First-principles data

| Formula | Symmetry | Case | Theory | Remark | Result |
|---|---|---|---|---|---|
| a single Pd adatom at a B step (with a triangular microfacet) of Ru(0001) | - | - | transition-state theory on r2SCAN+rVV10 with PBEsol's prefactor | this method missed its lab check on barriers; the slab's magnetism may be an artefact | jump rate per path parallel to the step at its foot, 25 °C 5900 s⁻¹; jump rate per path parallel to the step at its foot, 100 °C 290000 s⁻¹; jump rate per path parallel to the step at its foot, 250 °C 2.4e+07 s⁻¹; jump rate per path parallel to the step at its foot, 400 °C 2.8e+08 s⁻¹ |
| a-MgSiO₃ | - | one H2O molecule, at one cell's bottleneck, in a ring of 1 Mg, 5 Si and 6 O atoms, centred 1.23 Å from the nearest atom of the undisturbed glass, closest contact H to O 1.51 Å | PBE0-D3(BJ) on r2SCAN+rVV10 geometries | not checked against measurements; a learned potential made the glass; bonds of the glass change; for the intact gas, which may also react with the glass; one of the path's saddles is unconfirmed, so the barrier may be too low; a lower path may be missing | percolation barrier for permeation through the glass, measured from the free gas 1.03 eV; diffusion barrier (highest point on the lowest-barrier path through the glass, relative to the lowest-energy site) 2.60 eV |
| amorphous In-Ga-O with In:Ga = 2:1 | - | O atom (neighbours Ga at 1.88 Å (which has 4 O), In at 2.10 Å (5 O), In at 2.12 Å (5 O); 3.07 Å from the defect) at an O vacancy holding one H (charge -1; as H on metal; the missing O was bonded to 2 In and 1 Ga; nearest metals Ga at 1.9 Å, In at 2.2 Å, In at 2.3 Å, In at 3.0 Å and In at 3.6 Å) | r2SCAN ΔSCF | not checked against measurements; a learned potential made the glass; it may ionize in a larger cell; metals trap two of the electrons, and in HSE06 such forms are almost never as stable as charge +1; includes a lasting rearrangement of the glass; without the cell's charged background, about 0.2 eV higher per unit of positive charge | oxygen 1s core-level binding energy minus its mean value in the film without defects 0.00 eV |
| α-Al2O3 | R-3c | C on Al's site next to Ga on Al's site, charge +3, spin 1, about C1 symmetry, nucleus: C with 3 O at 1.29 to 1.30 Å, part of the defect, 2.85 Å from the atom with the most spin | DFT-HSE06 | - | carbon-13 contact hyperfine coupling -0.07 MHz; dipolar part of the ¹³C hyperfine interaction, (A∥ − A_iso)/2 0.54 MHz; integrated spin magnetization in the atom's Voronoi volume 0.001 electrons; p-orbital spin population in the atom's PAW sphere 0.001 electrons |
| boron incorporated interstitially at the coincidence phase boundary between (110)-oriented tetragonal WSi₂ and Si-terminated, (111)-oriented cubic (3C) SiC | - | one solute per 0.71 nm² of interface, lattice-matched at 4:9 surface cells with a 0.2° twist, mismatch strain of -1.7% and -2.5% taken up by SiC | DFT-r2SCAN | not checked against measurements; an idealized interface, with no sites tried inside the SiC; includes a transfer of charge that parted faces wouldn't have | free-surface segregation energy from an interstitial site in bulk WSi₂ (negative if bound), solute on the SiC fracture surface -3.46 eV |
| tantalum nitride (Ta₅N₆) | #193 | O interstitial defect, alternative low-energy configuration, O coordinated to 4 Ta and 6 N, 1.79 Å from the closest Ta site of the defect-free lattice | DFT-r2SCAN | the real crystal is probably full of vacancies, unlike this ideal one; rough, from a coarse k-mesh | V_rel 9.6 Å^3 |
| gaseous TMCTS | - | name: 2,4,6,8-tetramethylcyclotetrasiloxane | G0W0@ωB97X-D3(BJ)//ωB97X-D3(BJ) | - | E_B of occupied level 1 (numbered from the HOMO, degenerate levels grouped) 10.7 eV; E_B of occupied level 2 (numbered from the HOMO, degenerate levels grouped) 11.0 eV; E_B of occupied level 3 (numbered from the HOMO, degenerate levels grouped) 11.5 eV; E_B of occupied level 4 (numbered from the HOMO, degenerate levels grouped) 11.8 eV; E_B of occupied level 5 (numbered from the HOMO, degenerate levels grouped) 12.2 eV; E_B of occupied level 6 (numbered from the HOMO, degenerate levels grouped) 12.6 eV |
| indium arsenide (InAs) | - | As-site Sn, charge state +1, 2 unpaired electrons, free-carrier scattering neglected, defect concentration 1 × 10²⁰ cm⁻³ | r2SCAN + T-matrix and Boltzmann transport | this method missed its lab check on dopants that give free carriers; the defect's scattering is probably a little low; leaves out scattering by the defect's spin or reorientation; rough, as its electronic state depends on the k-points; the host's gap nearly or wholly closes in this functional; sensitive to a small gap between the defect's levels | κ_L (300 K, defect IFC perturbation only) 12.6 W/m·K |
| amorphous In-Zn-O with In:Zn = 1:3 | - | O atom (neighbours Zn at 1.97 Å (which has 4 O), Zn at 2.02 Å (4 O), Zn at 2.04 Å (4 O), In at 2.22 Å (6 O)), melt-quench model no. 5, without defects | LAK ΔSCF on r2SCAN geometries | not checked against measurements; a learned potential made the glass | oxygen 1s core-level binding energy minus its mean value in the film without defects 0.37 eV |
| cleavage of COH* into CO* and H* on the Al/Cu-terminated (101) surface of θ-phase CuAl₂ | - | - | harmonic transition-state theory on r2SCAN+rVV10//rev-vdW-DF2 | the same calculation in rev-vdW-DF2 missed its lab check on barriers | log10 k_fwd (s⁻¹) at 200 °C 8.0; log10 k_fwd (s⁻¹) at 300 °C 8.9; log10 k_fwd (s⁻¹) at 400 °C 9.5; log10 of the reverse rate coefficient in s⁻¹ per surface site at 300 °C, for unit coverages of the reacting species 0.0 |
| amorphous In-Ga-Zn-O (In:Ga:Zn = 3:1:1) | - | O atom (bonded to 2 In, 1 Ga and 1 Zn; 2.88 Å from the defect) at an O vacancy (charge +2; the missing O was bonded to 3 In and 1 Zn; nearest metals Zn at 2.1 Å, In at 2.3 Å, In at 2.4 Å, In at 2.6 Å and Ga at 3.8 Å) | HSE06 on r2SCAN geometries | such values missed their lab check; a learned potential made the glass | C_Q(¹⁷O) 3.53 MHz |
| clean rutile TiO₂(110) | - | ordered monolayer of the carboxylic acid C12H24O3 (R-COOH → RCOO* + H*, R = 11-hydroxyundecyl, H* on a surface anion), coverage 5.23 molecules nm⁻², 2 per surface cell | rev-vdW-DF2 | this kind of calculation missed its lab check; sensitive to the slab's thickness; such tilts were far too large; not every molecule is bonded to the surface; protons moved, so the layer isn't quite the equation's product | avg. tail tilt vs. surface normal 28 ° |